DFT results

1. Cs2PtI6 (Fm-3m): r2SCAN+rVV10 formation enthalpy -0.97 eV per atom